Within DFT-PBEsol, the clean Ti-terminated TiN(111) surface with an adsorbed Ta_6 cluster (lowest in energy among the heaped or upright isomers) (remark: the slab's magnetism may be an artefact) is found to have a minimum Ta–Ta distance within the cluster of 2.59 Å, a distance to the nearest surface Ti atom of 2.57 Å, a Bader net charge on the supported cluster (positive = electron-deficient) of -2.25 e, a total Hirshfeld spin moment of the cluster of 0.0 μ_B and a metal–support adhesion energy of the whole cluster, with the free cluster held in its adsorbed shape (positive if bound) of 20.14 eV.
Within PBE0-D3(BJ), the gas-phase reaction Mo((CH3)3CN)2Cl2 → Mo((CH3)3CN)2Cl + Cl (remark: not checked against measurements) is found to have a molar reaction enthalpy at 298 K of 409.8 kJ mol⁻¹ and a ΔS_rxn (298 K, 1 bar) of 151 J/(mol K).
An H atom (neighbours Ga at 1.55 Å (which has 4 O); nearest O at 2.55 and 2.63 Å) at interstitial H (charge -1; as H on metal; nearest metals Ga at 1.6 Å, In at 2.6 Å, Zn at 2.7 Å, In at 3.4 Å and Ga at 3.6 Å) in low-density amorphous structure of InGaZnO₄ at 4.75 grams per cubic centimetre was studied in LAK on r2SCAN geometries (remark: such values missed their lab check, which had only other elements; a learned potential made the glass; usually not the lowest form at this charge), where its nuclear quadrupole coupling constant C_Q of ²H equals 0.072 MHz and its asymmetry η_Q of the quadrupole coupling tensor equals 0.10.
A Si atom (bonded to O and 3 C) of intact adsorbed SiMe3(OH) on bare Ru(0001) (coverage 0.99 per nm²) was studied in RPBE ΔSCF on r2SCAN+rVV10 geometries (remark: its lab check passed, but had no case like this; the hole is probably overscreened in this small cell), where its Si 2p3/2 binding energy (referenced to the Fermi level, calibrated to one measured line) equals 101.20 eV.
Within one-shot HSE06 on r2SCAN+rVV10 orbitals and geometries, a slab model of the orthorhombic Pca21 ZrO₂ (001) surface (free-standing, 3 cation layers) (polar c axis, OH⁻ groups added to the positive face and H⁺ ions to the negative face, 1 of each per 27 Å² surface cell) (remark: this method missed its lab check; sensitive to the arrangement of H; the k-mesh can miss a band edge) is found to have a depth of the bulk valence band maximum below the vacuum level of the positive polar face of 7.63 eV and an ionisation potential from the bulk valence band maximum at the negatively polarised face of 7.88 eV.
Within PBEsol ΔSCF on r2SCAN+rVV10 geometries, a surface Si atom (bonded to 3 N, and to Cl of the adsorbate; 0.3 Å below the adsorbate-free surface's top heavy atom) beside intact adsorbed AlMe2Cl on clean β-Si₃N₄(0001) surface (surface coverage 0.67 nm⁻²) (remark: its lab check passed, but had no case like this; the surface is metastable, as it has a lower form; at best metastable, as a reacted form is lower) is found to have a BE(Si 2p3/2) relative to E_vac of the surface prior to adsorption (single-line experimental calibration) of 108.05 eV and a silicon 2p3/2 core-electron binding energy shift (ΔCEBE) from the same level in the substrate of 1.32 eV.
Within r2SCAN ΔSCF on r2SCAN+rVV10 geometries, a Cl atom (bonded to Mo, and to Si of the surface) of intact adsorbed MoOCl4 on SiO₂ (amorphous, dried, strained and exposed Si, free OH: 1.4/nm²) (surface coverage 0.69 nm⁻²) (remark: its lab check passed, but had no case like this; one small patch, and a learned potential made the glass; the surface is metastable, as it has a lower form; at best metastable, as a reacted form is lower) is found to have a BE(Cl 2p3/2) relative to E_vac of the surface prior to adsorption (single-line experimental calibration) of 206.26 eV.
Within PBEsol with spin–orbit coupling + Landauer transport, the rock-salt TaC(001) / bcc Mo(110) junction (stacking from bottom to top, 5:7 coincidence cell, strain ≤ 0.6%, close-packed rows rotated by 9° from one crystal to the next) (remark: the same calculation in r2SCAN missed its lab check on sharp joins of pure metals; an idealized interface) is found to have a RA of 1.50 fΩ m², a mean electron reflection probability 1 − ⟨T⟩, incident from the bottom TaC lead of 55.9 %, an average reflection probability R for electrons incident from the upper Mo side of 65.7 % and an area-normalized Landauer conductance of 0.4048 ×10¹⁵ S/m².
Within harmonic transition-state theory on r2SCAN+rVV10//rev-vdW-DF2, the reaction WO(N(CH3)2)* → WO* + N(CH3)2* on W(110) (remark: the same calculation in rev-vdW-DF2 missed its lab check on barriers) is found to have a log10(k_f/s⁻¹) at 200 °C of 0.1, a log10(k_f/s⁻¹) at 300 °C of 2.4, a log10(k_f/s⁻¹) at 400 °C of 4.0 and a log10 of the reverse reaction rate per site in s⁻¹ at unit coverages and 300 °C of 9.4.
the gas-phase dissociative ionization e⁻ + RuFCl2 → RuCl2⁺ + F + 2 e⁻ was studied in PBE0-D3(BJ)//ωB97X-D3(BJ) (remark: not checked against measurements), where its thermochemical threshold at 0 K equals 12.92 eV.
Within LDA on r2SCAN+rVV10 geometries, a free-standing (100) slab of tetragonal (P42/nmc) HfO₂ with 8 cation layers (4 adsorbed H₂O per face per 37 Å² surface unit cell, indices based on a 3.6 × 3.6 × 5.2 Å unit cell) (remark: not checked against measurements) is found to have an energy of the parent bulk crystal relative to the bulk monoclinic (P21/c) phase of 114.6 meV per cation.
Within DFT (r2SCAN), Zn at the fcc Cu Σ5 (210)[001] symmetric tilt GB (on the Cu site under the strongest compression, 1 solute/0.86 nm²) (remark: this method missed its lab check) is found to have a solute segregation energy, referenced to a substitutional site in bulk Cu (negative values favour segregation) of 0.02 eV.
The reaction Al* + F* + SiI4(g) → AlI* + SiFI3(g) at a top Al atom (originally bonded to 2 O and 2 F) on F-covered amorphous Al₂O₃ (7.2 F atoms/nm²) (1.11 nm² surface cell) was studied in HSE06-D3(BJ)//r2SCAN+rVV10 (remark: not checked against measurements; one patch of a glass that a learned potential made; the surface is metastable, as it has a lower form), where its energy of reaction for ligand uptake equals -0.23 eV.
the CH₃C(O)CHCHCHCH + O → CH₂C(O)CHCHCHCH + OH reaction with all species adsorbed on Rh(111) was studied in r2SCAN+rVV10//rev-vdW-DF2 (remark: not checked against measurements; the slab's lower magnetic state isn't used), where its reaction energy E_rxn, non-interacting separate adsorbates equals -0.05 eV.
anatase TiO₂ (001) (bulk I41/amd, free-standing slab, 5 cation layers) (unpassivated) was studied in r2SCAN+rVV10 (remark: this method missed its lab check), where its Δd_1,2/d_bulk (cation layers counted from the surface, average of both surfaces) equals -2.8 % and its Δd_2,3/d_bulk (cation layers counted from the surface, average of both surfaces) equals 0.5 %.
The reaction BuPO3H2 → O2P(OH)Bu* + H* (by O-H scission, on the surface's metal atoms; BuPO3H2 = butylphosphonic acid) on bare cubic TaN(100), distorted (1.54 nm² supercell) was studied in rev-vdW-DF2//r2SCAN+rVV10 (remark: r2SCAN+rVV10 missed its lab check on barriers; a structure isn't fully relaxed; its electronic state is in doubt; the adsorbed molecule has all but reacted; the ideal slab's distortion is peculiar to this cell), where its transition-state energy relative to the adsorbed state equals 0.78 eV.
Within ωB97M-V/SMD//B3LYP-D4 with no outer waters, aqueous [CaCl(H2O)6]⁺ (pentagonal bipyramidal, singlet) is found to have a WBI(Ca–Cl) of 0.14, a lowest Ca–OH2 Wiberg bond index of 0.05 and a max Wiberg BO for Ca–aqua bonds of 0.06.
Within DFT (r2SCAN), copper at the Mo(110)//bcc Ta(110) coincidence interphase boundary (one solute per 0.63 nm² of interface, lattice-matched at 9:8 surface cells with a 19.5° twist, mismatch strain of 1.1% and 1.1% taken up by Ta) (remark: this method missed its lab check; an idealized interface, with no sites tried inside the Ta; an atom of the conductor has entered the other material) is found to have a change in ideal work of separation per segregant atom, Rice-Wang thermodynamic model, segregant on the Ta fracture surface (negative if embrittling) of -1.37 eV and a segregation-induced change in ideal work of fracture per unit area, solute ending up on the Ta fracture surface of -0.35 J/m2.
Within DFT (r2SCAN), a Zn atom (neighbours O at 2.01, 2.07 and 2.11 Å; H at 1.70 Å; nearest metal Zn at 2.61 Å; 1.7 Å from the defect) at an O vacancy holding one H (charge 0; as H on metal; the missing O was bonded to 4 Zn; nearest metals Zn at 1.7 Å, Zn at 2.1 Å, Zn at 2.2 Å, Zn at 2.7 Å and Ga at 3.2 Å) in amorphous Ga-Zn oxide (Ga:Zn = 1:5) (remark: not checked against measurements; a learned potential made the glass; it may ionize in a larger cell; the isotropic part lacks core polarization; this form is never the stable one in HSE06) is found to have a ⁶⁷Zn isotropic hf coupling of 105 MHz, a principal value of A(⁶⁷Zn) with the smallest magnitude of 99.0 MHz, a ⁶⁷Zn hyperfine principal value (intermediate in magnitude) of 101 MHz and a principal value of A(⁶⁷Zn) with the largest magnitude of 116 MHz.
vacancy-compensated Sc-doped ZrO₂ (monoclinic, P21/c) with 12.5% Sc on cation sites and 3.12% vacancies on O sites (σ = 0, single SQS configuration, Zr₂₈Sc₄O₆₂) was studied in DFT-PBEsol (remark: not checked against measurements), where its calculated energy gap (counting any defect levels) equals 3.43 eV.
1L-BN on polar 1L-CuBiP₂Se₆ (BN on the polar layer's Cu-free face, √7×√7 on 1×1 cells twisted by 19°, polar layer strained to fit with its dipole pointing away from the interface) was studied in HSE06 on r2SCAN+rVV10 geometries (remark: not checked against measurements), where its valence band offset (VBO) of BN measured upward from the polar layer's valence band edge equals -0.397 eV, its energy of the highest BN valence state with respect to the vacuum underneath the polar layer equals -6.469 eV, its conduction band offset of BN relative to the polar layer equals 3.522 eV and its vacuum-aligned CBM of BN (vacuum reference below the polar layer) equals -0.358 eV.
the gas-phase dissociative electron attachment e⁻ + Ga(MeCp) → Ga⁻ + MeCp was studied in CCSD(T)//ωB97X-D3(BJ) (remark: not checked against measurements; an atom's spin-orbit lowering may be too small), where its thermochemical threshold at 0 K equals 3.33 eV.
Within r2SCAN+rVV10, wurtzite AlN doped with 8.33% Gd on the cation sites (σ = 0, single SQS configuration, Al₄₄Gd₄N₄₈) (remark: this method missed its lab check) is found to have an electromechanical coupling coefficient k_t² of 7.9 %.
Within DFT (r2SCAN), a free-standing 1.24 nm thick (111) film of NiSi2 in Fm-3m (12 atomic layers, both faces Si-terminated and cut 0.78 Å above the next Ni layer, with 8 H atoms/nm² adsorbed in an ordered layer on the top face, 300 K, current along [10-1]) (remark: not checked against measurements) is found to have a ballistic conductance per width G/W at -0.2 eV relative to the Fermi level of 7.50 G₀/nm, a ballistic conductance per width G/W at -0.1 eV relative to the Fermi level of 7.21 G₀/nm, a ballistic conductance per width G/W at +0.1 eV relative to the Fermi level of 8.25 G₀/nm and a ballistic conductance per width G/W at +0.2 eV relative to the Fermi level of 8.47 G₀/nm.
An O atom (bonded to 1 Ga and 2 Zn; 3.93 Å from the defect) at an O vacancy holding two H (charge +2; as one H on metal and a hydroxyl; the missing O was bonded to 2 Ga and 2 Zn; nearest metals Ga at 1.8 Å, Zn at 2.2 Å, Ga at 2.3 Å, Zn at 2.5 Å and Ga at 3.2 Å) in amorphous Ga-Zn oxide (Ga:Zn = 5:1) was studied in DFT (r2SCAN) (remark: such values missed their lab check; a learned potential made the glass), where its ¹⁷O quadrupole coupling C_Q (eQV_zz/h) equals 5.73 MHz and its asymmetry η_Q of the quadrupole coupling tensor equals 0.11.
Within DFT (r2SCAN), diffusion of the Sc self-interstitial along the coincidence interface of Al3Sc(111) with Ti-terminated TiN(111) (lattices matched 1:4 by surface cells, in-plane rotation 0°, TiN lattice strained to fit by -3.4% and -3.4%) (remark: this method missed its lab check; an idealized interface; the defect's lowest form includes an antisite, and might come apart) is found to have an E_segr vs the same defect in bulk Al₃Sc (<0 = bound) of -0.48 eV.
gaseous AlCl2(NEtMe) (name: dichloro(ethylmethylamido)aluminium) was studied in CCSD(T)//ωB97X-D3(BJ), where its vertical ionization potential equals 8.89 eV.
The reaction Cl* + H* → HCl(g) (recombinative desorption) at the two atoms of one dimer (Si-Cl and Si-H) on otherwise H-covered Si(001)-2×1, strained by −1.5% in its plane (2.29 nm² cell) was studied in transition-state theory on ωB97M-V//r2SCAN+rVV10 with a CCSD(T) cluster correction (remark: r2SCAN+rVV10 missed its lab check on barriers; the products lie above the transition state; the saddle may be that of another motion), where its log10 of the rate coefficient for crossing the barrier, in s⁻¹, at 400 °C equals -6.4, its log10 of the rate coefficient for crossing the barrier, in s⁻¹, at 600 °C equals -1.5, its log10 of the rate coefficient for crossing the barrier, in s⁻¹, at 800 °C equals 1.5 and its log10 of the rate coefficient for crossing the barrier, in s⁻¹, at 1000 °C equals 3.6.
Within PBE0-D3(BJ)//ωB97X-D3(BJ), gaseous IrCp(C2H4) (name: (cyclopentadienyl)(ethylene)iridium) (remark: not checked against measurements) is found to have a vertical ionization potential of 7.05 eV, an adiabatic ionisation energy of 6.79 eV, a vertical electron affinity (VEA) of 0.61 eV, an electron affinity E(optimized neutral) − E(optimized anion) of 0.86 eV and a vertical detachment energy (VDE) of the anion of 1.08 eV.
the reaction SiCl3CH3* → CH3* + SiCl3* on Ir(111) was studied in harmonic transition-state theory on RPBE//rev-vdW-DF2 (remark: only an estimate, as no saddle converged; the reactant is unbound in this method, so this means little), where its log10(k_f/s⁻¹) at 200 °C equals 0.4, its log10(k_f/s⁻¹) at 300 °C equals 2.5 and its log10(k_f/s⁻¹) at 400 °C equals 3.9.
O_i in the Mo(110)/a-Al₂O₃/Mo(110) stack with 6.2 excess O per nm² (interface 2, 1.1 Å from the electrode's surface plane, 8.9×10¹³ /cm²) was studied in hybrid DFT (HSE06) (remark: one site in one model; not checked against measurements), where its defect formation energy, E_F set by the metal electrode, μ from the total energy of the O₂ molecule equals -3.90 eV.
Within hybrid DFT (HSE06), interstitial N in ZnTe in F-43m (remark: a lower state may be missing; spin-orbit coupling matters here, and is left out; a charge may not be stable; this method missed its lab check) is found to have a transition level (-3/-1) above E_v of 2.11 eV and a transition level (-3/-1) below E_c of 0.21 eV.